Calculated properties

crystal	system	method	remark	¹⁷O NMR quadrupolar coupling parameter C_Q [MHz]	electric-field-gradient (EFG) asymmetry η
amorphous InGaZnO4	O atom (bonded to 1 In, 1 Ga and 2 Zn; 3.97 Å from the defect) at an O vacancy holding one H (charge -1; as H on metal; the missing O was bonded to 2 Ga and 1 Zn; nearest metals Zn at 1.6 Å, Ga at 1.8 Å, Ga at 1.9 Å, Zn at 3.2 Å and In at 3.3 Å)	r2SCAN	such values missed their lab check; a learned potential made the glass; it may ionize in a larger cell; metals trap two of the electrons, and in HSE06 such forms are almost never as stable as charge +1	2.83	0.41